Computed values

Crystal & Space group & Theory & Volumetric mass density [g/cm3] & Nearest-neighbor distance averaged over all atoms [Å] & Cell length a [Å] & Unit-cell edge length b [Å] & Unit-cell edge length c [Å] & Interaxial angle β in the conventional cell [degrees] \\
\hline
BeCd2SSe2 & Cm, monoclinic & HSE & 5.038 & 2.303 & 13.30 & 3.995 & 5.817 & 115.3 \\